{"formula": "bare Al(111)", "case": "Al atom (in C2H6Al; bonded to 2 C, and to 2 Al of the surface) of the adsorbed product of the step AlHMe2 → AlMe2* + H*, coverage 0.91 per nm²", "xc": "PBEsol ΔSCF on r²SCAN+rVV10 geometries", "remark": "its lab check passed, but had no case like this; the product may have lower forms", "Al 2p3/2 core-level binding energy relative to E_F (calibrated against one experimental peak) [eV]": 72.41, "Al 2p3/2 BE shift from the substrate signal [eV]": -0.23}